First-principles data

Compound & Case & Theory & Remark & Result \\
\hline
AlN(0001), with three F for every four top Al atoms & surface Al atom (bonded to 3 N and F; 1.8 Å below the adsorbate-free surface's top heavy atom) beside reacted AlMe2Cl (split into C2H6Al (on Al and F) and Cl (on Al)), coverage 1.00 per nm² & r2SCAN ΔSCF on r2SCAN+rVV10 geometries & its lab check passed, but had no case like this; the slab has an unscreened polarization field; other products may be lower & final-state (screening) part of the Al 2p3/2 shift (relative to the substrate's own line) 0.28 eV \\
gas-phase ion-pair formation e⁻ + InCl(OtBu) → In(OtBu)⁺ + Cl⁻ + e⁻ & - & ωB97M-V//ωB97X-D3(BJ) & not checked against measurements & thermochemical threshold energy at 0 K 6.63 eV \\